Simulation summary

compound & space group & method & electron-phonon coupling λ & expt. \\
\hline
InPt$_5$P & P4/mmm, tetragonal & linear response in PBEsol & 0.15 & - \\
YPt2B2C & I4/mmm & linear response in PBEsol & 1.19 & - \\
Re$_3$Mo$_5$ & P$\bar{4}$m2, tetragonal & linear response in PBEsol & 1.19 & - \\
LiMgPdSi & F-43m & linear response in r²SCAN & 0.44 & - \\
LiTiNb2In2 & P4mm & linear response in PBEsol & 0.63 & - \\
AuNb$_2$C & P6$_3$/mmc, hexagonal & linear response in PBEsol & 0.40 & - \\
RaSrSb & I4/mmm & linear response in PBEsol & 0.23 & - \\
Hg$_3$Sr & P6$_3$/mmc, hexagonal & linear response in PBEsol & 1.07 & - \\
MoTc2Al & Fm-3m & linear response in PBEsol & 0.49 & - \\
Be & P$\bar{3}$m1, trigonal & linear response in r²SCAN & 0.12 & Be (P63/mmc): electron–phonon coupling constant 0.24 (empirical value) \\
AlZn$_2$ & P6$_3$/mmc, hexagonal & linear response in PBEsol & 0.40 & - \\
Y$_2$AsI$_2$ & P$\bar{3}$m1, trigonal & linear response in PBEsol & 0.20 & - \\